Cu2CdSnTe2Se2 (C2) / r2SCAN+rVV10 / κ_lat along the a axis at 300 K from the phonon Boltzmann equation in r2SCAN 3.67 W/(m·K) / lattice thermal cond. κ_latt ∥ b (T = 300 K, r2SCAN, Boltzmann eq.) 4.12 W/(m·K) / lattice thermal conductivity along the c axis at 300 K (BTE, r2SCAN) 4.18 W/(m·K) / phonon mean free path at 50% cumulative lattice thermal conductivity at 300 K (BTE, r2SCAN) 111.6 nm / direction-averaged phonon thermal conductivity of the isotopically pure crystal at 300 K from the Boltzmann transport equation with r2SCAN 3.96 W/(m·K) / Γ_4ph/Γ_total of heat-carrying phonons at 300 K (r2SCAN, BTE) 17.4 %
lisiguangite (BiCuPtS3) / r2SCAN+rVV10 / κ_lat along the a axis at 300 K from the phonon Boltzmann equation in r2SCAN 2.75 W/(m·K) / lattice thermal cond. κ_latt ∥ b (T = 300 K, r2SCAN, Boltzmann eq.) 3.55 W/(m·K) / lattice thermal conductivity along the c axis at 300 K (BTE, r2SCAN) 2.31 W/(m·K) / phonon mean free path at 50% cumulative lattice thermal conductivity at 300 K (BTE, r2SCAN) 61.7 nm / direction-averaged phonon thermal conductivity of the isotopically pure crystal at 300 K from the Boltzmann transport equation with r2SCAN 2.90 W/(m·K) / Γ_4ph/Γ_total of heat-carrying phonons at 300 K (r2SCAN, BTE) 10.4 %
SrMg2Bi2 (P-3m1) / r²SCAN / κ_lat along the a axis at 300 K from the phonon Boltzmann equation in r2SCAN 5.31 W/(m·K) / lattice thermal cond. κ_latt ∥ b (T = 300 K, r2SCAN, Boltzmann eq.) 5.31 W/(m·K) / lattice thermal conductivity along the c axis at 300 K (BTE, r2SCAN) 4.97 W/(m·K) / phonon mean free path at 50% cumulative lattice thermal conductivity at 300 K (BTE, r2SCAN) 39.1 nm / direction-averaged phonon thermal conductivity of the isotopically pure crystal at 300 K from the Boltzmann transport equation with r2SCAN 5.24 W/(m·K) / Γ_4ph/Γ_total of heat-carrying phonons at 300 K (r2SCAN, BTE) 12.5 %
NiSc7Br12 (R-3) / r²SCAN (remark: without scattering by spins) / κ_lat along the a axis at 300 K from the phonon Boltzmann equation in r2SCAN 1.05 W/(m·K) / lattice thermal cond. κ_latt ∥ b (T = 300 K, r2SCAN, Boltzmann eq.) 1.05 W/(m·K) / lattice thermal conductivity along the c axis at 300 K (BTE, r2SCAN) 1.37 W/(m·K) / direction-averaged phonon thermal conductivity of the isotopically pure crystal at 300 K from the Boltzmann transport equation with r2SCAN 1.16 W/(m·K) / r2SCAN Boltzmann-transport lattice thermal conductivity κl along the best-conducting direction at 300 K 1.37 W/(m·K)
stannite copper zinc silicon selenide / r²SCAN / κ_lat along the a axis at 300 K from the phonon Boltzmann equation in r2SCAN 5.85 W/(m·K) / lattice thermal cond. κ_latt ∥ b (T = 300 K, r2SCAN, Boltzmann eq.) 5.85 W/(m·K) / lattice thermal conductivity along the c axis at 300 K (BTE, r2SCAN) 5.26 W/(m·K) / phonon mean free path at 50% cumulative lattice thermal conductivity at 300 K (BTE, r2SCAN) 181.8 nm / direction-averaged phonon thermal conductivity of the isotopically pure crystal at 300 K from the Boltzmann transport equation with r2SCAN 5.71 W/(m·K) / Γ_4ph/Γ_total of heat-carrying phonons at 300 K (r2SCAN, BTE) 14.0 %
MgZn2S3 (Cmc21) / r²SCAN / κ_lat along the a axis at 300 K from the phonon Boltzmann equation in r2SCAN 14.48 W/(m·K) / lattice thermal cond. κ_latt ∥ b (T = 300 K, r2SCAN, Boltzmann eq.) 15.49 W/(m·K) / lattice thermal conductivity along the c axis at 300 K (BTE, r2SCAN) 16.80 W/(m·K) / phonon mean free path at 50% cumulative lattice thermal conductivity at 300 K (BTE, r2SCAN) 289.9 nm / direction-averaged phonon thermal conductivity of the isotopically pure crystal at 300 K from the Boltzmann transport equation with r2SCAN 16.05 W/(m·K) / Γ_4ph/Γ_total of heat-carrying phonons at 300 K (r2SCAN, BTE) 10.0 %
AgGaSeS (Cc) / r²SCAN / κ_lat along the a axis at 300 K from the phonon Boltzmann equation in r2SCAN 0.76 W/(m·K) / lattice thermal cond. κ_latt ∥ b (T = 300 K, r2SCAN, Boltzmann eq.) 0.68 W/(m·K) / lattice thermal conductivity along the c axis at 300 K (BTE, r2SCAN) 0.80 W/(m·K) / phonon mean free path at 50% cumulative lattice thermal conductivity at 300 K (BTE, r2SCAN) 6.4 nm / direction-averaged phonon thermal conductivity of the isotopically pure crystal at 300 K from the Boltzmann transport equation with r2SCAN 0.73 W/(m·K) / Γ_4ph/Γ_total of heat-carrying phonons at 300 K (r2SCAN, BTE) 27.6 %
chalcopyrite cadmium tin diphosphide (I-42d) / r2SCAN+rVV10 / κ_lat along the a axis at 300 K from the phonon Boltzmann equation in r2SCAN 16.57 W/(m·K) / lattice thermal cond. κ_latt ∥ b (T = 300 K, r2SCAN, Boltzmann eq.) 16.57 W/(m·K) / lattice thermal conductivity along the c axis at 300 K (BTE, r2SCAN) 16.92 W/(m·K) / phonon mean free path at 50% cumulative lattice thermal conductivity at 300 K (BTE, r2SCAN) 312.0 nm / direction-averaged phonon thermal conductivity of the isotopically pure crystal at 300 K from the Boltzmann transport equation with r2SCAN 17.44 W/(m·K) / Γ_4ph/Γ_total of heat-carrying phonons (r2SCAN+vdW, 300 K) 18.8 % [experiment: thermal conductivity 14 W/(m K) (chalcopyrite, 300 K)]